First-principles data

compound  symmetry  method  modulus of rigidity (G) [GPa]  modulus of elasticity [GPa]  Poisson coefficient  crystallographic density D_x [g/cm^3]  hydrostatic bulk modulus [GPa]  universal elastic anisotropy (A_U)
B7 H8 O16 Sm1  P-1, no. 2  r2SCAN+rVV10  24.1  60.4  0.26  2.85  33.5  3.9